PBEsol run on GeSb2Se4 (space group I-4m2), at 6 GPa finished: volume per atom = 23.3 A^3/atom
AM05 run on zinc-blende MgSe (space group F-43m) finished: calculated Eg (direct) = 2.635 eV [observed: band gap 4.05 eV (zinc blende, 300 K)]
PBEsol run on SnGeO4 (space group I4_1md), -1.5% equibiaxial strain in (001) finished: unit-cell edge length a = 6.429 Å, c-axis length = 6.168 Å, volumetric mass density = 6.652 g/cc, mean NN distance = 1.910 Å, d_min(Sn–first shell) = 1.997 Å, largest Sn–ligand distance in the first coordination shell = 2.069 Å
HSE06@PBE run on YIn2Ga9N12 (space group P1) finished: calculated band gap = 2.28 eV
PET-OMat-S (machine-learned potential) run on intermetallic Ta3Nb3Sn2 (space group Pmm2), -2% axial strain in the [100] direction finished: E_strained − E_unstrained = 3.791 meV per atom, uniaxial normal stress (compression negative) = -3.694 GPa
CHGNet 0.3.0 (machine-learned potential) run on intermetallic LaIn3 (space group Pm-3m) finished: longitudinal sound velocity vl (polycrystalline) = 2.610 km/s, S-wave velocity of the polycrystalline material = 0.671 km/s, θD^el = 75.53 K [observed: Debye temperature 168.5 K (calorimetric, from lattice specific heat above 20 K)]
r2SCAN run on nickel silicide (NiSi) (space group F-43m), at 12 GPa finished: near-Fermi-level density of states (DOS, window half-width ≈ 0.2 eV) = 0.425 states/eV per atom, mean Fermi velocity ⟨vF⟩ = 9.340 10⁵ m/s
PBE run on indium scandium oxide (InScO3) (space group C2/m), +1% equibiaxial strain in (010) finished: E_strained − E_unstrained = 1.975 meV per atom, half-trace of the in-plane stress tensor (compression negative) = 2.680 GPa
PET-OMat-S (machine-learned potential) run on In2Ga2P3As (space group Cm) finished: frequency of the lowest Γ-point optical mode (negative values denote imaginary frequencies) = 46.72 1/cm
LDA run on molybdenum vanadium selenide (MoVSe4) (space group Cmmm) finished: near-Fermi-level density of states (DOS, window half-width ≈ 0.2 eV) = 0.918 states/eV per atom, DOS spin polarization near EF = 8.82 %, maximum local spin moment = 0.283 μB
LDA run on VHfSSe3 (space group Pm) finished: total magnetic moment per atom = 0.17 μ_B/atom
MACE-MPA-0 (machine-learned potential) run on LiSr4Mg (space group I422) finished: bulk modulus = 15 GPa